crystal	space group	system	theory	remark	result
AlZn2Y3Mg3	-	thin film exposing the (10-10) face, with a thickness of about 13 Å, orientation given in the ordered crystal's own axes	PBEsol	doubtful: the cells may differ in a second way, such as a distortion that only some of them made, so their differences needn't come from the stated change	WF 3.18 eV
Zn3MgS2Te2	Pm	substitutional As impurity at the Te site (next to 2 Mg and 2 Zn), As doping level: 12.5%	PBEsol	doubtful: the moment doesn't fit the electron count, so bands are partly filled on this k-mesh	total magnetic moment per cell 0.556 Bohr magnetons; maximum local spin moment 0.122 Bohr magnetons